Computed values

At the r2SCAN+rVV10 + harmonic transition-state theory on rescaled r2SCAN geometries and vibrations level, C migration by the interstitial mechanism in PtAl2 (Fm-3m) (at rest C takes a site of Pt and pushes that atom out, under 1 bar each of CH4 and H2, as if the solution stayed dilute and no compound formed) (remark: not checked against measurements; the lowest interstitial has a host atom off its site, which may take a high barrier to reach; in the undisturbed crystal it would dissolve less, bind to vacancies more strongly and perhaps move faster) shows a log10 of the permeability in atoms/(m s) (100 °C) of -34.1, a log10 of the permeability in atoms/(m s) (400 °C) of -6.3 and a log10 of the permeability in atoms/(m s) (800 °C) of 6.9.

According to r2SCAN + harmonic transition-state theory, Cl diffusing interstitially in tetragonal Ti$_{2}$N (dititanium nitride) (P4$_{2}$/mnm, #136) (Cl on the N site with that atom kicked out in the ground state, along the fastest diffusion direction, [001], at 1 bar Cl$_{2}$, assuming a dilute solution and no compound formation) (remark: not checked against measurements; the lowest interstitial has a host atom off its site, which may take a high barrier to reach; in the undisturbed crystal it would dissolve less, bind to vacancies more strongly and perhaps move faster; one saddle of the network is mostly a move of host atoms, with an assumed prefactor; reaching this path from the most stable site may cost more) has a log10 of the permeability in atoms/(m s) (100 °C) of -8.3, a log10 of the permeability in atoms/(m s) (400 °C) of 3.0 and a log10 of the permeability in atoms/(m s) (800 °C) of 8.3.